{"formula": "wurtzite Al0.67Sc0.33N(0001) thin-film capacitor with its top and bottom Pt(111) electrodes shorted together", "case": "8 cation planes thick, ordered alloy with zigzag chains of the rarer cation, fcc Pt strained to fit the film, abrupt single-domain model, with 1/3 N removed for each outermost cation at its top interface, polarized toward the top interface, planes counted from the interface that the polarization points away from", "xc": "r²SCAN+rVV10", "remark": "not checked against measurements", "out-of-plane component of the cation–anion relative polar displacement for cation layer 7 [Å]": 0.45}
{"formula": "wurtzite Al0.67Sc0.33N(0001) thin-film capacitor with its top and bottom Al(111) electrodes shorted together", "case": "8 cation planes thick, ordered alloy with zigzag chains of the rarer cation, fcc Al strained to fit the film, abrupt single-domain model, with 1 N added for each outermost cation at its top interface, polarized toward the top interface, planes counted from the interface that the polarization points away from", "xc": "r²SCAN+rVV10", "remark": "not checked against measurements; an electrode reconstructed", "out-of-plane component of the cation–anion relative polar displacement for cation layer 7 [Å]": 0.48, "out-of-plane component of the cation–anion relative polar displacement for cation layer 8 [Å]": 0.47}
{"formula": "wurtzite Al0.75Sc0.25N(0001) thin-film capacitor with its top and bottom Cu(111) electrodes shorted together", "case": "thickness 8 cation layers, zigzag-chain ordering of the minority cation, fcc-Cu strained to the film's in-plane lattice, single domain, abrupt interfaces, P pointing from the first layer to the last", "xc": "r²SCAN+rVV10", "remark": "not checked against measurements", "out-of-plane component of the cation–anion relative polar displacement for cation layer 7 [Å]": 0.55, "out-of-plane component of the cation–anion relative polar displacement for cation layer 8 [Å]": 0.60}
{"formula": "a shorted capacitor of wurtzite Al0.67Sc0.33N (0001) between Ir(110) electrodes", "case": "8 cation planes thick, ordered alloy with zigzag chains of the rarer cation, fcc Ir strained to fit the film, abrupt single-domain model, planes counted from the interface that the polarization points away from", "xc": "r²SCAN+rVV10", "remark": "not checked against measurements", "out-of-plane component of the cation–anion relative polar displacement for cation layer 7 [Å]": 0.47, "out-of-plane component of the cation–anion relative polar displacement for cation layer 8 [Å]": 0.52}
{"formula": "shorted SrIrO3(001)/KNbO3(001)/SrIrO3(001) MFM stack (tetragonal P4mm ferroelectric, IrO2 electrode termination)", "case": "17 cation planes thick, ending in KO, cubic perovskite SrIrO3 strained to fit the film, abrupt single-domain model, planes counted from the interface that the polarization points away from", "xc": "r²SCAN+rVV10", "remark": "not checked against measurements", "out-of-plane component of the cation–anion relative polar displacement for cation layer 7 [Å]": 0.05, "out-of-plane component of the cation–anion relative polar displacement for cation layer 8 [Å]": 0.08, "out-of-plane component of the cation–anion relative polar displacement for cation layer 9 [Å]": 0.05, "out-of-plane component of the cation–anion relative polar displacement for cation layer 10 [Å]": 0.08, "out-of-plane component of the cation–anion relative polar displacement for cation layer 11 [Å]": 0.04, "out-of-plane component of the cation–anion relative polar displacement for cation layer 12 [Å]": 0.09}
{"formula": "a shorted capacitor of tetragonal (P4mm) PbTiO3 (001) between Pt(001) electrodes", "case": "21 cation planes thick, ending in TiO2, fcc Pt strained to fit the film, abrupt single-domain model, planes counted from the interface that the polarization points away from", "xc": "r²SCAN+rVV10", "remark": "not checked against measurements", "out-of-plane component of the cation–anion relative polar displacement for cation layer 7 [Å]": 0.32, "out-of-plane component of the cation–anion relative polar displacement for cation layer 8 [Å]": 0.44, "out-of-plane component of the cation–anion relative polar displacement for cation layer 9 [Å]": 0.32, "out-of-plane component of the cation–anion relative polar displacement for cation layer 10 [Å]": 0.44, "out-of-plane component of the cation–anion relative polar displacement for cation layer 11 [Å]": 0.33, "out-of-plane component of the cation–anion relative polar displacement for cation layer 12 [Å]": 0.44}
{"formula": "wurtzite Al0.67Sc0.33N(0001) thin-film capacitor with its top and bottom Ta(111) electrodes shorted together", "case": "8 cation planes thick, ordered alloy with zigzag chains of the rarer cation, bcc Ta strained to fit the film, single domain, planes counted from the interface that the polarization points away from", "xc": "r²SCAN+rVV10", "remark": "not checked against measurements; the electrode is strained by up to 5.3%; an electrode reconstructed; an interface reacted", "out-of-plane component of the cation–anion relative polar displacement for cation layer 7 [Å]": 0.49, "out-of-plane component of the cation–anion relative polar displacement for cation layer 8 [Å]": 0.24}
{"formula": "wurtzite AlN(0001) thin-film capacitor with its top and bottom Pt(001) electrodes shorted together", "case": "8 cation layers thick, fcc Pt strained to match the film, abrupt interfaces, single domain, layers numbered along the polarization direction", "xc": "r²SCAN+rVV10", "remark": "not checked against measurements", "out-of-plane component of the cation–anion relative polar displacement for cation layer 7 [Å]": 0.59, "out-of-plane component of the cation–anion relative polar displacement for cation layer 8 [Å]": 0.62}